Calculated properties

Within DFT (PBEsol), the (112̄0) surface plane of trigonal ordered Mg₀.₂₅Hg₀.₂₅Zn₀.₅Te (P3m1, trigonal) (6.6-Å-thick slab) is found to have an electron affinity (EA) of 3.58 eV.
Within DFT (PBEsol), the (010) surface of Ga5PAs3Sb (Cm) (6.0 Å film) is found to have an electron affinity (EA) of 4.87 eV.
A (11-20) film of AgInSe2 (about 9 Å thick (on the ordered crystal's own axes), with S for the outermost Se) was studied in r2SCAN meta-GGA, where its electron affinity (EA) equals 4.73 eV.
Within r2SCAN meta-GGA, the (010) surface plane of monoclinic Ge₃Se₂Te (P2₁/m, monoclinic) (4.0-Å-thick slab) is found to have an electron affinity (EA) of 3.73 eV.
Within HSE06 hybrid DFT, the (010) surface plane of monoclinic ordered GaP₀.₂As₀.₄Sb₀.₄ (Cm, monoclinic) (6.1-Å-thick slab) is found to have an electron affinity (EA) of 4.57 eV.
The (010) surface plane of triclinic NaBH₃ (P1̄, triclinic) (12.7-Å-thick slab) was studied in HSE06 hybrid DFT, where its electron affinity (EA) equals 0.61 eV.
A (100)-cut slab of InAl₂P₂As (thickness ≈ 8 Å, indices referred to the ordered cell) was studied in DFT (PBEsol), where its electron affinity (EA) equals 4.27 eV.
The (100) surface plane of monoclinic CaMnF₆ (C2/m, monoclinic) (3.9-Å-thick slab) was studied in r2SCAN meta-GGA, where its electron affinity (EA) equals 5.71 eV.
A (001)-cut slab of Cr₂TeO₆ (slab thickness of about 9 Å) was studied in DFT-LDA, where its electron affinity (EA) equals 6.33 eV.
Within r²SCAN+rVV10, a two-dimensional crystal of rhombohedral Sb₂STe₂ (R3̄m, rhombohedral) (1 monolayer) is found to have an electron affinity (EA) of 4.20 eV.
Within r2SCAN meta-GGA, the (001) surface plane of cubic Ca₂NF (Fd3̄m, cubic) (7.4-Å-thick slab) is found to have an electron affinity (EA) of 1.40 eV.
Within HSE06@PBE, the (0001) surface of ilmenite-type ZnSnO3 (R-3) (9.4 Å film) is found to have an electron affinity (EA) of 4.33 eV.